Crystal & Space group & System & Theory & Remark & Result \\
\hline
tetragonal ordered Zn0.4Hg0.6Te & I-4m2, no. 119 & - & Stillinger-Weber (force field) & - & wavenumber of the lowest-lying optical phonon at the Brillouin zone centre (negative if imaginary) 29.55 1/cm \\
ScAgSe2 & R3m & -1.5% uniaxial strain along [0001] & r2SCAN+D3(BJ)-ATM & - & ε_∞ (isotropic average) 8.417; mean long-wavelength refractive index 2.901 \\
hexagonal ScHfO2 & P63/mmc, no. 194 & fixed ScHfN2 cell & PBEsol & - & density of states within about 0.2 eV of the Fermi energy 0.433 states/eV per atom \\
monoclinic Sn2O3 & P21/c, no. 14 & (001) biaxial strain, ε = -0.75% & PBEsol & - & wavenumber of the lowest-lying optical phonon at the Brillouin zone centre (negative if imaginary) 62.75 1/cm; ε_∞ (isotropic average) 6.680; mean long-wavelength refractive index 2.585 \\
hexagonal Y2AgAuTe & P-6m2, no. 187 & under 3 GPa pressure & WC & - & density of states within about 0.2 eV of the Fermi energy 0.996 states/eV per atom \\
tetragonal Ni2B & I4/mcm, no. 140 & under uniaxial strain of +1.2% in the [001] direction & PET-OMAD-S (machine-learned potential) & - & wavenumber of the lowest-lying optical phonon at the Brillouin zone centre (negative if imaginary) 141.7 1/cm \\
cubic Ti7In & Fm-3m, no. 225 & - & PET-MAD-S 1.6 (machine-learned potential) & - & incompressibility 101 GPa \\
tetragonal CuAuAgIn & P42/mmc, no. 131 & fixed PdAuAgIn cell & PBEsol & - & ρ_ph(300 K) in the ab plane 7.239 μΩ-cm; phonon-induced electrical resistivity in the c direction at 300 K 9.670 μΩ-cm; electron-phonon coupling constant λ 0.449; mean free path of electrons at 300 K 11.65 nm \\
rhombohedral Sr2AuAl & R3m, no. 160 & fixed Sr2PdAl cell & HSE06 & - & density of states within about 0.2 eV of the Fermi energy 0.757 states/eV per atom; average electron speed at the Fermi level 4.150 10⁵ m/s \\
MgHgS2 & Pmc21 & - & PBEsol & doubtful & static ε_r 11.3 \\
trigonal In2S & P-3m1, no. 164 & - & r2SCAN & without LO-TO splitting & highest optical phonon frequency at Γ 127 1/cm \\
Li2Be2PAs & P4mm & - & PET-OMAD-S (machine-learned potential) & - & incompressibility 61 GPa \\
orthorhombic Sc9Hf2Zr & Immm, no. 71 & - & r2SCAN & - & wavenumber of the lowest-lying optical phonon at the Brillouin zone centre (negative if imaginary) 70.71 1/cm \\
monoclinic RbC2O2 & C2/m, no. 12 & - & LDA & doubtful: it relaxed to a cell whose proportions differ from the given one's by over 8% & atomic volume 15.0 A^3/atom \\
CsRbKSb & F-43m & - & HLE17 & - & CBM effective mass 0.20 m₀ \\
trigonal NiCu2 & P-3m1, no. 164 & - & r2SCAN & - & a-axis lattice constant 2.494 Å; lattice parameter c 6.140 Å; D_calc 9.330 g/cm3; average nearest-neighbor distance 2.489 Å \\